Computed values

Q: What does r²SCAN give for Ti2VW (space group #216)?
A: The number of electrons in occupied 3d states per Ti atom is 2.9, the centre of gravity of the occupied Ti 3d states with respect to the Fermi energy is -1.45 eV, the number of electrons in occupied 3d states per V atom is 3.9, the centre of gravity of the occupied V 3d states with respect to the Fermi energy is -1.51 eV, the number of electrons in occupied 5d states per W atom is 5.2 and the centre of gravity of the occupied W 5d states with respect to the Fermi energy is -1.82 eV.

Task: estimate the r²SCAN result for Pt7Rh5 (space group #12).
Answer: number of electrons in occupied 4d states per Rh atom 8.2, centre of gravity of the occupied Rh 4d states with respect to the Fermi energy -2.80 eV, number of electrons in occupied 5d states per Pt atom 8.9 and centre of gravity of the occupied Pt 5d states with respect to the Fermi energy -3.67 eV

Task: estimate the r2SCAN+U result for Bi2CrO6Sc (space group #14).
Answer: number of electrons in occupied 3d states per Cr atom 4.1, occupied Cr 3d band centre relative to the VBM -2.31 eV, number of electrons in occupied 2p states per O atom 5.0 and occupied O 2p band centre relative to the VBM -3.24 eV

Task: estimate the r²SCAN result for As2Pd7Zn (space group #139).
Answer: number of electrons in occupied 4p states per As atom 3.5 and centre of gravity of the occupied As 4p states with respect to the Fermi energy -4.96 eV

Task: estimate the r²SCAN result for LaTi2Ga4 (space group I4/mmm).
Answer: number of electrons in occupied 5d states per La atom 2.4, centre of gravity of the occupied La 5d states with respect to the Fermi energy -2.52 eV, number of electrons in occupied 4f states per La atom 0.2, centre of gravity of the occupied La 4f states with respect to the Fermi energy -1.76 eV, number of electrons in occupied 3d states per Ti atom 2.9 and centre of gravity of the occupied Ti 3d states with respect to the Fermi energy -1.44 eV

Task: estimate the r2SCAN+rVV10 result for C20H14ClN (space group #2).
Answer: number of electrons in occupied 2p states per C atom 2.8, occupied C 2p band centre relative to the VBM -4.64 eV, number of electrons in occupied 1s states per H atom 0.7, occupied H 1s band centre relative to the VBM -5.48 eV, number of electrons in occupied 2p states per N atom 3.5 and occupied N 2p band centre relative to the VBM -3.17 eV

Q: What does r²SCAN give for Ag3GaMg3Zn2 (space group #189)?
A: The number of electrons in occupied 4p states per Ga atom is 3.3 and the centre of gravity of the occupied Ga 4p states with respect to the Fermi energy is -2.93 eV.

Q: What does r²SCAN give for AgCN3O2 (space group #57)?
A: The number of electrons in occupied 4d states per Ag atom is 9.8, the occupied Ag 4d band centre relative to the VBM is -2.00 eV, the number of electrons in occupied 2p states per C atom is 1.9, the occupied C 2p band centre relative to the VBM is -4.48 eV, the number of electrons in occupied 2p states per O atom is 4.4 and the occupied O 2p band centre relative to the VBM is -3.83 eV.

Q: What does r²SCAN give for La2PPt6Zn (space group #59)?
A: The number of electrons in occupied 5d states per La atom is 2.0, the centre of gravity of the occupied La 5d states with respect to the Fermi energy is -3.41 eV, the number of electrons in occupied 4f states per La atom is 0.2, the centre of gravity of the occupied La 4f states with respect to the Fermi energy is -2.70 eV, the number of electrons in occupied 5d states per Pt atom is 9.0 and the centre of gravity of the occupied Pt 5d states with respect to the Fermi energy is -3.59 eV.

Task: estimate the r²SCAN result for IrLa2Zn5 (space group #63).
Answer: number of electrons in occupied 5d states per La atom 2.7, centre of gravity of the occupied La 5d states with respect to the Fermi energy -2.27 eV, number of electrons in occupied 4f states per La atom 0.2, centre of gravity of the occupied La 4f states with respect to the Fermi energy -1.49 eV, number of electrons in occupied 5d states per Ir atom 8.3 and centre of gravity of the occupied Ir 5d states with respect to the Fermi energy -2.13 eV

Task: estimate the r²SCAN result for Al5LaPd (space group #123).
Answer: number of electrons in occupied 5d states per La atom 3.0, centre of gravity of the occupied La 5d states with respect to the Fermi energy -2.65 eV, number of electrons in occupied 4f states per La atom 0.2, centre of gravity of the occupied La 4f states with respect to the Fermi energy -1.53 eV, number of electrons in occupied 4d states per Pd atom 9.3 and centre of gravity of the occupied Pd 4d states with respect to the Fermi energy -4.69 eV

Q: What does r²SCAN give for Ga5La3Ni (space group #189)?
A: The number of electrons in occupied 4s states per Ga atom is 1.1, the centre of gravity of the occupied Ga 4s states with respect to the Fermi energy is -6.07 eV, the number of electrons in occupied 4p states per Ga atom is 2.1 and the centre of gravity of the occupied Ga 4p states with respect to the Fermi energy is -2.33 eV.

Task: estimate the r²SCAN result for Bi2O6SnSr (space group #146).
Answer: number of electrons in occupied 5p states per Sn atom 0.9, occupied Sn 5p band centre relative to the VBM -3.78 eV, number of electrons in occupied 2p states per O atom 5.1 and occupied O 2p band centre relative to the VBM -2.28 eV

Task: estimate the r²SCAN result for Cl2MgO8 (space group #14).
Answer: number of electrons in occupied 3p states per Cl atom 1.4, occupied Cl 3p band centre relative to the VBM -7.44 eV, number of electrons in occupied 2p states per O atom 4.7 and occupied O 2p band centre relative to the VBM -2.85 eV

Q: What does r²SCAN give for Pt3RhSc4 (space group #123)?
A: The number of electrons in occupied 3d states per Sc atom is 1.8, the centre of gravity of the occupied Sc 3d states with respect to the Fermi energy is -3.03 eV, the number of electrons in occupied 4d states per Rh atom is 8.5, the centre of gravity of the occupied Rh 4d states with respect to the Fermi energy is -2.72 eV, the number of electrons in occupied 5d states per Pt atom is 9.0 and the centre of gravity of the occupied Pt 5d states with respect to the Fermi energy is -3.93 eV.

Q: What does r2SCAN+rVV10 give for Cl6HInRb2 (space group #8)?
A: The number of electrons in occupied 4p states per Rb atom is 6.0, the occupied Rb 4p band centre relative to the VBM is -8.44 eV, the number of electrons in occupied 5s states per In atom is 0.8, the occupied In 5s band centre relative to the VBM is -5.77 eV, the number of electrons in occupied 5p states per In atom is 1.4 and the number of electrons in occupied 1s states per H atom is 0.4.